Calculated properties

| Formula | Space group | Theory | net magnetization [μ_B/atom] |
|---|---|---|---|
| molybdenum dioxide (MoO2) | P21 | r2SCAN | 0.00 |